Relaxed structures from a DFT study of these cases:
- cleavage on the (100) plane of BeSe (F-43m)
- the (100) surface of BeSe (F-43m)

They can include metastable forms, forms that only their symmetry keeps from distorting, and reference structures, such as a clean host or a free molecule. Many lattices were held, and may come from another functional. Learned potentials proposed many of the starting structures, and made any amorphous part.

The crystal (BeSe), relaxed in r2SCAN with the lattice free:
{"group": "F-43m", "cell": {"a": 5.167}, "sites": [["Be", "4a", 0, 0, 0], ["Se", "4c", 0.25, 0.25, 0.25]]}

A slab (7 Be and 7 Se atoms), relaxed in r2SCAN with the first 4 atoms held:
14
Lattice="3.6538 0 0 0 3.6538 0 0 0 29.3" pbc="T T F"
Se 0 1.827 12.709
Be 0 0 14.001
Se 1.827 0 15.293
Be 1.827 1.827 16.585
Be 1.827 1.827 6.373
Se 0 1.827 7.504
Be 0 0 8.869
Se 1.827 0 10.119
Be 1.827 1.827 11.457
Se 0 1.827 17.841
Be 0 0 19.176
Se 1.827 0 20.418
Be 1.827 1.827 21.776
Se 0 1.827 23.02

A slab (7 Be and 7 Se atoms), relaxed in r2SCAN with the first 4 atoms held:
14
Lattice="3.6538 0 0 0 3.6538 0 0 0 29.3" pbc="T T F"
Se 0.001 1.826 12.709
Be 0.001 3.653 14.001
Se 1.828 3.653 15.293
Be 1.828 1.826 16.585
Se 0.001 1.826 7.098
Be 1.828 1.826 8.246
Be 0.001 3.653 8.439
Se 1.828 3.653 9.922
Be 1.828 1.826 11.542
Se 0.001 1.826 17.824
Be 0.001 3.653 19.181
Se 1.828 3.653 20.407
Be 1.828 1.826 21.782
Se 0.001 1.826 23.02

A slab (7 Be and 7 Se atoms, net moment 0.9 μB), relaxed in r2SCAN with the first 4 atoms held:
14
Lattice="3.6538 0 0 0 3.6538 0 0 0 29.3" pbc="T T F"
Se 0 1.826 12.709
Be 0 3.653 14.001
Se 1.827 3.653 15.293
Be 1.827 1.826 16.585
Be 1.827 1.826 6.365
Se 0 1.826 7.527
Be 0 3.653 8.872
Se 1.827 3.653 10.121
Be 1.827 1.826 11.45
Se 0 1.826 17.846
Be 0 3.653 19.175
Se 1.827 3.653 20.422
Be 1.827 1.826 21.775
Se 0 1.826 23.016

The crystal (BeSe), relaxed in PBEsol with the lattice free:
{"group": "F-43m", "cell": {"a": 5.135}, "sites": [["Be", "4a", 0, 0, 0], ["Se", "4d", 0.25, 0.25, 0.75]]}

A slab (14 Be and 14 Se atoms, net moment 1.6 μB), relaxed in r2SCAN with the first 8 atoms held:
28
Lattice="3.6538 -3.6538 0 3.6538 3.6538 0 0 0 29.3" pbc="T T F"
Se 3.654 -1.827 12.709
Se 3.654 1.827 12.709
Be 0 0 14.001
Be 3.654 0 14.001
Se 1.827 0 15.293
Se 5.481 0 15.293
Be 1.827 -1.827 16.585
Be 1.827 1.827 16.585
Be 1.827 -1.827 6.365
Be 1.827 1.827 6.365
Se 3.654 -1.827 7.531
Se 3.654 1.827 7.531
Be 0 0 8.871
Be 3.654 0 8.871
Se 1.827 0 10.123
Se 5.481 0 10.123
Be 1.827 -1.827 11.449
Be 1.827 1.827 11.449
Se 3.654 -1.827 17.847
Se 3.654 1.827 17.847
Be 0 0 19.173
Be 3.654 0 19.173
Se 1.827 0 20.418
Se 5.481 0 20.418
Be 1.827 -1.827 21.768
Be 1.827 1.827 21.768
Se 3.654 -1.827 23.006
Se 3.654 1.827 23.006

A slab (14 Be and 14 Se atoms, net moment 1.8 μB), relaxed in r2SCAN with the first 8 atoms held:
28
Lattice="3.6538 0 0 0 7.3077 0 0 0 29.3" pbc="T T F"
Se 0 1.827 12.709
Se 0 5.481 12.709
Be 0 0 14.001
Be 0 3.654 14.001
Se 1.827 0 15.293
Se 1.827 3.654 15.293
Be 1.827 1.827 16.585
Be 1.827 5.481 16.585
Be 1.827 1.827 6.358
Be 1.827 5.481 6.358
Se 0 1.827 7.527
Se 0 5.481 7.527
Be 0 0 8.87
Be 0 3.654 8.87
Se 1.827 0 10.121
Se 1.827 3.654 10.121
Be 1.827 1.827 11.449
Be 1.827 5.481 11.449
Se 0 1.827 17.847
Se 0 5.481 17.847
Be 0 0 19.175
Be 0 3.654 19.175
Se 1.827 0 20.419
Se 1.827 3.654 20.419
Be 1.827 1.827 21.771
Be 1.827 5.481 21.771
Se 0 1.827 23.001
Se 0 5.481 23.001

A slab (14 Be and 14 Se atoms), relaxed in r2SCAN with the first 6 atoms held:
28
Lattice="3.6538 0 0 0 7.3077 0 0 0 30.6" pbc="T T F"
Be 3.653 0 14.001
Be 3.653 3.654 14.001
Se 1.826 0 15.293
Se 1.826 3.654 15.293
Be 1.826 1.827 16.585
Be 1.826 5.481 16.585
Se 3.653 2.046 7.479
Be 1.826 3.655 7.497
Se 3.653 5.261 7.479
Be 3.653 0 8.67
Be 3.653 3.653 8.997
Se 1.826 0 10.016
Se 1.826 3.654 10.25
Be 1.826 1.756 11.412
Be 1.826 5.552 11.412
Se 3.653 1.805 12.708
Se 3.653 5.503 12.708
Se 3.653 1.814 17.881
Se 3.653 5.495 17.871
Be 3.653 3.662 19.127
Be 3.653 7.3 19.199
Se 1.826 3.631 20.409
Se 1.826 0.016 20.527
Be 1.826 5.438 21.613
Be 1.826 1.875 21.919
Se 3.653 1.92 23.148
Be 3.653 3.992 23.569
Se 1.826 5.237 23.727

A slab (14 Be and 14 Se atoms), relaxed in r2SCAN with the first 8 atoms held:
28
Lattice="3.6538 0 0 0 7.3077 0 0 0 29.3" pbc="T T F"
Se 0 1.827 12.709
Se 0 5.481 12.709
Be 0 0.001 14.001
Be 0 3.654 14.001
Se 1.827 0.001 15.293
Se 1.827 3.654 15.293
Be 1.827 1.827 16.585
Be 1.827 5.481 16.585
Be 1.827 2.638 6.736
Be 1.827 4.671 6.736
Se 0 1.741 7.511
Se 0 5.567 7.511
Be 0 3.654 8.78
Be 0 0.001 8.867
Se 1.827 0.001 10.144
Se 1.827 3.654 10.111
Be 1.827 1.832 11.418
Be 1.827 5.476 11.418
Se 0 1.877 17.877
Se 0 5.431 17.877
Be 0 0.001 19.044
Be 0 3.654 19.295
Se 1.827 0.001 20.257
Se 1.827 3.654 20.674
Be 1.827 1.611 21.738
Be 1.827 5.698 21.738
Se 0 1.213 23.029
Se 0 6.096 23.029

A slab (14 Be and 14 Se atoms), relaxed in r2SCAN with the first 6 atoms held:
28
Lattice="3.6538 -3.6538 0 3.6538 3.6538 0 0 0 30.6" pbc="T T F"
Be 0 0 14.001
Be 3.653 0 14.001
Se 1.827 0 15.293
Se 5.48 0 15.293
Be 1.827 -1.827 16.584
Be 1.827 1.827 16.584
Be 1.827 1.828 7.367
Se 3.493 -1.83 7.466
Se 3.815 1.824 7.466
Be 3.652 -0.003 8.815
Be 3.655 3.65 8.816
Se 1.827 0.005 10.127
Se 5.48 -0.007 10.126
Be 1.826 1.826 11.42
Be 5.478 1.826 11.413
Se 3.65 -1.828 12.708
Se 3.654 1.827 12.709
Se 3.654 -1.827 17.877
Se 3.653 1.83 17.876
Be 3.653 -3.653 19.169
Be 3.655 0.001 19.165
Se 1.832 -0.001 20.455
Se 5.476 0.001 20.46
Be 1.824 -1.824 21.77
Be 5.476 -1.829 21.768
Se 3.653 -1.988 23.12
Se 3.652 1.988 23.116
Be 3.666 0.001 23.209
